DFT results

At the PBEsol level, a neutral Si vacancy in Sc3Si2 (P4/mbm) (30-atom cell, Sc-rich) shows an E_form of 0.68 eV.
According to MACE-MPA-0 (machine-learned potential), a neutral Co vacancy (V(Co)) (site 3 of 4) in Co4Pt2TaTi (Pmm2) (supercell size: 32 atoms, reference: pure elements) has an E_form of 2.04 eV.
According to PBEsol, a neutral La vacancy (V(La)) (site 1 of 2) in La2LuO6Y (R3) (supercell size: 30 atoms, reference: pure elements) has an E_form of 12.11 eV.
According to SCAN+rVV10, a neutral Cu-on-Ni antisite (Cu(Ni)) in Al3CuNi (P3m1) (supercell size: 30 atoms, reference: pure elements) (remark: doubtful: it includes the strain energy of another functional's geometry) has an E_form of 1.17 eV.